| Formula | Space group | Case | Method | Mean distance to the nearest neighbour [Å] | Distance between the film's outermost nuclei [Å] | Shortest distance between two atoms [Å] |
|---|---|---|---|---|---|---|
| CdHgS2 (100) | #33 | t_film = 10.8 Å | HSE06 | 2.483 | 8.870 | 2.411 |